| compound | symmetry | case | functional | remark | result |
|---|---|---|---|---|---|
| cubic Fe7Co8Al | Pm-3m, no. 221 | - | r2SCAN | - | average vacancy-set energy 2.00 eV |
| hexagonal indium(III) borate (InBO3) | P-62c, no. 190 | - | r2SCAN | - | ΔHf -2.16 eV/atom |
| monoclinic KBa3Cu8S8 (201) surface | Pm, no. 6 | - | the study of adsorption in HSE06 (starting from r2SCAN's structures) | - | Ead of H using HSE06 -0.54 eV; adsorption energy E_ads of CH3 calculated with the HSE06 hybrid functional 0.36 eV; HSE06 adsorption energy difference E_ads(H) − E_ads(CH3) -0.90 eV |
| monoclinic Sr3Ge2As4 | C2/c, no. 15 | - | r2SCAN | - | computed Eg 0.99 eV |
| orthorhombic Ba2CdHfO5 | Pnma, no. 62 | - | r2SCAN | - | G-modulus 52 GPa; tensile modulus 134 GPa |
| trigonal NaZr2N3 | P-3m1, no. 164 | - | r2SCAN | with a line 90% as strong at 459 cm⁻¹ | wavenumber of the most intense Raman band in the region above 50 cm⁻¹ 610 1/cm |
| trigonal TiVMo | P3m1, no. 156 | - | r2SCAN | - | ΔHf -0.07 eV/atom |
| ScAu3 | I4/mmm | - | r2SCAN | - | average vacancy-set energy 0.87 eV |
| rhombohedral Cd4(OH)BrCl4F2 | R-3m, no. 166 | - | HSE06+D3 | - | magnetic moment per atom 0.00 μ_B/atom |
| cubic Nb3Sb2Te5 | I-43m, no. 217 | - | r2SCAN+rVV10 | - | ΔHf -0.50 eV/atom |
| orthorhombic Fr3SbTe3 | Pnma, no. 62 | - | r2SCAN+D4 | - | ΔHf -0.89 eV/atom |
| Mg2Ti6C7 | Fm-3m | (111) surface | r2SCAN | - | surface energy per unit area 0.64 J/m² |
| monoclinic In4SbAsP2 | Pc, no. 7 | - | HSE06 | - | computed min. direct gap 0.86 eV; computed energy gap including spin-orbit interaction 0.75 eV |
| cubic perovskite BaCrO3 | - | - | r2SCAN | - | G-modulus 110 GPa; tensile modulus 274 GPa |
| monoclinic Ba4Zr3TiS12 | P2_1/c, no. 14 | - | r2SCAN+rVV10 | - | average volume per atom 24.2 Å3/atom |
| C-type dipraseodymium trioxide (111) surface | - | - | r2SCAN | 4f levels left out | IP 5.23 eV |
| orthorhombic RuSiAsP | Pmc2_1, no. 26 | - | r2SCAN | - | computed Eg 0.00 eV |
| orthorhombic Mo3Sb2O12 | Pbcn, no. 60 | - | r2SCAN | - | magnetic moment per atom 0.00 μ_B/atom |
| monoclinic TlF3·H2O | Cm, no. 8 | - | r2SCAN+rVV10 | - | magnetic moment per atom 0.00 μ_B/atom |
| monoclinic Sc4TeS5 | C2, no. 5 | - | r2SCANh | - | ΔHf -2.04 eV/atom |
| tetragonal CoTiN2 | I-42d, no. 122 | - | r2SCAN | - | max. atomic moment 2.02 μ_B; volume magnetization μ0M 0.00 T; ferromagnetic stabilization energy relative to the lowest competing magnetic order -209.9 meV per magnetic atom |
| CdSiI2F4 | I-4 | (116) surface | r2SCAN | - | surface energy per unit area 0.12 J/m² |
| Sr4Ce4O11(O2) | P1 | - | r2SCAN | - | average volume per atom 15.6 Å3/atom |
| Mg5N3 | Cmcm | - | r2SCAN+rVV10 | - | incompressibility 98 GPa |